DFT results

compound  symmetry  case  theory  calculated smallest direct gap [eV]
orthorhombic Cd2HgZnSe3S  No. 25  under biaxial strain of +2.4% in the (001) plane  LDA  0.166
monoclinic Sn3Te2I2  No. 12  -  HSE06  0.968